Calculated properties

[DFT-r2SCAN] amorphous indium gallium zinc oxide with an atomic ratio of In:Ga:Zn = 1:3:6, Zn atom (bonded to 4 O; 3.92 Å from the defect) at an O vacancy with one H 4.2 Å away (charge -1; as H on metal; the missing O was bonded to 1 Ga and 3 Zn; the metals nearest to the vacant site are Zn at 1.4 Å, Zn at 1.4 Å, Zn at 1.6 Å, Zn at 3.4 Å and Zn at 3.4 Å) (remark: such values missed their lab check; a learned potential made the glass; metals trap two of the electrons, and in HSE06 such forms are almost never as stable as charge +1): quadrupole coupling C_Q of ⁶⁷Zn = -18.9 MHz, field-gradient asymmetry η = 0.54
[LAK on r²SCAN geometries] amorphous In-Zn mixed oxide with a molar In-to-Zn ratio of 1:5, Zn atom (bonded to 3 O at 1.86 to 1.94 Å), non-defective cell, melt-quench realization 6 (remark: such values missed their lab check; a learned potential made the glass): quadrupole coupling C_Q of ⁶⁷Zn = 51.4 MHz
[DFT-r2SCAN] amorphous Ga-Zn mixed oxide with a molar Ga-to-Zn ratio of 1:5, Zn atom (bonded to 4 O; 3.85 Å from the defect) at an O vacancy (charge +2; the missing O was bonded to 1 Ga and 2 Zn; nearest metals Ga at 2.4 Å, Zn at 2.7 Å, Zn at 2.7 Å, Zn at 2.7 Å and Zn at 2.8 Å) (remark: such values missed their lab check; a learned potential made the glass): quadrupole coupling C_Q of ⁶⁷Zn = -16.6 MHz, field-gradient asymmetry η = 0.72
[HSE06 on r²SCAN geometries] amorphous In-Zn mixed oxide with a molar In-to-Zn ratio of 1:3, Zn atom (bonded to 4 O; 3.07 Å from the defect) at an O vacancy holding one H (charge -1; as H on metal; the missing O was bonded to 1 In and 3 Zn; nearest metals Zn at 1.5 Å, Zn at 1.9 Å, In at 2.2 Å, Zn at 2.7 Å and Zn at 2.9 Å) (remark: such values missed their lab check; a learned potential made the glass; it may ionize in a larger cell; metals trap two of the electrons, and in HSE06 such forms are almost never as stable as charge +1): quadrupole coupling C_Q of ⁶⁷Zn = 16.9 MHz
[LAK on r²SCAN geometries] amorphous indium gallium zinc oxide with an atomic ratio of In:Ga:Zn = 10:1:1, Zn atom (bonded to 5 O; 3.86 Å from the defect) at an O vacancy holding one H (charge +1; as H on metal; the missing O was bonded to 3 In and 1 Ga; nearest metals Ga at 1.9 Å, In at 2.3 Å, In at 2.5 Å, In at 2.8 Å and In at 3.5 Å) (remark: such values missed their lab check; a learned potential made the glass): quadrupole coupling C_Q of ⁶⁷Zn = 16.1 MHz
[LAK on r²SCAN geometries] amorphous In-Zn mixed oxide with a molar In-to-Zn ratio of 2:1, Zn atom (bonded to 3 O at 1.87 to 1.97 Å), non-defective cell, melt-quench realization 6 (remark: such values missed their lab check; a learned potential made the glass): quadrupole coupling C_Q of ⁶⁷Zn = 50.4 MHz
[r²SCAN with semicore states] amorphous In-Zn mixed oxide with a molar In-to-Zn ratio of 1:2, Zn atom (bonded to 4 O at 1.91 to 2.10 Å), non-defective cell, melt-quench realization 4 (remark: such values missed their lab check; a learned potential made the glass): quadrupole coupling C_Q of ⁶⁷Zn = 22.6 MHz
[HSE06 on r²SCAN geometries] amorphous indium gallium zinc oxide with an atomic ratio of In:Ga:Zn = 2:1:3, Zn atom (bonded to 5 O; to 4 O without the defect; 1.94 Å from the defect) at an O vacancy (charge +2; the missing O was bonded to 1 In and 3 Zn; nearest metals Zn at 1.9 Å, Zn at 2.1 Å, In at 2.5 Å, Zn at 2.6 Å and Zn at 3.1 Å) (remark: such values missed their lab check; a learned potential made the glass): quadrupole coupling C_Q of ⁶⁷Zn = 24.1 MHz
[HSE06 on r²SCAN geometries] amorphous indium gallium zinc oxide with an atomic ratio of In:Ga:Zn = 2:1:2, Zn atom (bonded to 5 O; 2.79 Å from the defect) at an O vacancy holding one H (charge +1; as H on metal; the missing O was bonded to 2 Ga and 1 Zn; nearest metals Ga at 1.7 Å, Zn at 2.1 Å, Ga at 2.8 Å, Zn at 2.9 Å and In at 3.4 Å) (remark: such values missed their lab check; a learned potential made the glass; includes a lasting rearrangement of the glass): quadrupole coupling C_Q of ⁶⁷Zn = -22.7 MHz
[LAK on r²SCAN geometries] amorphous Ga-Zn mixed oxide with a molar Ga-to-Zn ratio of 1:2, Zn atom (bonded to 4 O; to 3 O without the defect; 2.74 Å from the defect) at interstitial H (charge -1; as a hydroxyl; nearest metals Ga at 2.4 Å, Zn at 2.5 Å, Zn at 2.5 Å, Zn at 2.7 Å and Zn at 2.7 Å) (remark: such values missed their lab check; a learned potential made the glass; metals trap two of the electrons, and in HSE06 such forms are almost never as stable as charge +1; includes a lasting rearrangement of the glass): quadrupole coupling C_Q of ⁶⁷Zn = 31.4 MHz
[LAK on r²SCAN geometries] amorphous Ga-Zn mixed oxide with a molar Ga-to-Zn ratio of 1:1, Zn atom (bonded to 4 O at 1.87 to 2.21 Å), non-defective cell, melt-quench realization 7 (remark: such values missed their lab check; a learned potential made the glass): quadrupole coupling C_Q of ⁶⁷Zn = 34.4 MHz
[LAK on r²SCAN geometries] amorphous In-Zn mixed oxide with a molar In-to-Zn ratio of 1:1, Zn atom (bonded to 4 O; 3.54 Å from the defect) (the higher in coupling of 2 such) at an O vacancy (charge +2; the missing O was bonded to 1 In and 2 Zn; nearest metals Zn at 2.0 Å, In at 2.1 Å, Zn at 2.4 Å, Zn at 3.4 Å and Zn at 3.4 Å) (remark: such values missed their lab check; a learned potential made the glass; includes a lasting rearrangement of the glass): quadrupole coupling C_Q of ⁶⁷Zn = 21.8 MHz
[HSE06 on r²SCAN geometries] amorphous indium gallium zinc oxide with an atomic ratio of In:Ga:Zn = 1:1:4, Zn atom (bonded to 5 O; 2.53 Å from the defect) at interstitial H (charge +1; as a hydroxyl; nearest metals Zn at 2.4 Å, In at 2.5 Å, Zn at 2.5 Å, In at 2.6 Å and Zn at 2.7 Å) (remark: such values missed their lab check; a learned potential made the glass; includes a lasting rearrangement of the glass): quadrupole coupling C_Q of ⁶⁷Zn = -24.7 MHz
[r²SCAN with semicore states] amorphous indium gallium zinc oxide with an atomic ratio of In:Ga:Zn = 1:4:1, Zn atom (bonded to 4 O at 1.87 to 2.09 Å), non-defective cell, melt-quench realization 5 (remark: such values missed their lab check; a learned potential made the glass): quadrupole coupling C_Q of ⁶⁷Zn = 26.2 MHz
[HSE06 on r²SCAN geometries] amorphous indium gallium zinc oxide with an atomic ratio of In:Ga:Zn = 5:1:6, Zn atom (bonded to 4 O; to 5 O without the defect; 3.58 Å from the defect) at interstitial H (charge -1; as a hydroxyl; nearest metals Zn at 2.3 Å, In at 2.5 Å, Ga at 2.8 Å, In at 3.0 Å and Zn at 3.2 Å) (remark: such values missed their lab check; a learned potential made the glass; it may ionize in a larger cell; metals trap two of the electrons, and in HSE06 such forms are almost never as stable as charge +1; includes a lasting rearrangement of the glass; the sign means little, as η is near 1): quadrupole coupling C_Q of ⁶⁷Zn = 20.2 MHz
[DFT-r2SCAN] amorphous indium gallium zinc oxide with an atomic ratio of In:Ga:Zn = 5:1:3, Zn atom (bonded to 4 O; 2.80 Å from the defect) at an O vacancy holding one H (charge +1; as H on metal; the missing O was bonded to 2 In and 2 Zn; nearest metals In at 1.9 Å, Zn at 2.0 Å, Zn at 2.4 Å, In at 2.6 Å and Ga at 3.5 Å) (remark: such values missed their lab check; a learned potential made the glass): quadrupole coupling C_Q of ⁶⁷Zn = 24.8 MHz, field-gradient asymmetry η = 0.48